HSE06 hybrid DFT run on C18H16N14O2Zn [P-1] finished: electronic permittivity = 3.06, refractive index = 1.75, birefringence = 0.494, reflectance below the gap = 0.074, electronic polarisability = 45.3 Å³ per formula unit
r²SCAN and r²SCAN+rVV10 run on SnCdNa2S4 [I-4] finished: electronic permittivity = 4.24, ionic permittivity = 3.33, refractive index = 2.06, birefringence = 0.004, reflectance below the gap = 0.120, electronic polarisability = 25.7 Å³ per formula unit
r2SCAN meta-GGA run on Zn4RbP3 [P4/mmm] finished: electronic permittivity = 8.50, ionic permittivity = 12.8, refractive index = 2.92, birefringence = 0.603, reflectance below the gap = 0.239, electronic polarisability = 28.1 Å³ per formula unit
PBEsol+U run on rutile NiF2 finished: electronic permittivity = 2.65, ionic permittivity = 2.59, refractive index = 1.63, birefringence = 0.037, reflectance below the gap = 0.057, electronic polarisability = 2.85 Å³ per formula unit [observed: refractive index 1.56]
r²SCAN and HSE06 run on AgCaF5 [P-1] (remark: has imaginary modes) finished: electronic permittivity = 2.63, ionic permittivity = 3.69, refractive index = 1.62, birefringence = 0.134, reflectance below the gap = 0.056, electronic polarisability = 9.54 Å³ per formula unit
HSE06 hybrid DFT run on Li2MgBr4 [Cmmm] finished: electronic permittivity = 3.16, refractive index = 1.78, birefringence = 0.036, reflectance below the gap = 0.078, electronic polarisability = 16.6 Å³ per formula unit
HSE06 hybrid DFT run on Rb2MnCl6 [Fm-3m] finished: electronic permittivity = 3.40, refractive index = 1.84, birefringence = 0.000, reflectance below the gap = 0.088, electronic polarisability = 24.6 Å³ per formula unit
r2SCAN meta-GGA run on Bi2O3 [Pbcn] finished: electronic permittivity = 5.45, ionic permittivity = 32.4, refractive index = 2.34, birefringence = 0.233, reflectance below the gap = 0.160, electronic polarisability = 12.6 Å³ per formula unit [observed: Bi2O3 (P21/c): refractive index 2.48 (at 580 nm)]
HSE06 hybrid DFT run on Yb2O2(CN2) [P-3m1] finished: electronic permittivity = 3.76, refractive index = 1.94, birefringence = 0.302, reflectance below the gap = 0.102, electronic polarisability = 10.6 Å³ per formula unit
HSE06 hybrid DFT run on TiCa2O4 [I4/mmm] finished: electronic permittivity = 4.25, refractive index = 2.06, birefringence = 0.006, reflectance below the gap = 0.120, electronic polarisability = 10.7 Å³ per formula unit
HSE06 hybrid DFT run on BaLa2CoS5 [I4/mcm] finished: electronic permittivity = 6.27, refractive index = 2.50, birefringence = 0.029, reflectance below the gap = 0.184, electronic polarisability = 33.0 Å³ per formula unit
HSE06 hybrid DFT run on CsSbP2O8 [P-3] finished: electronic permittivity = 2.55, refractive index = 1.60, birefringence = 0.003, reflectance below the gap = 0.053, electronic polarisability = 15.4 Å³ per formula unit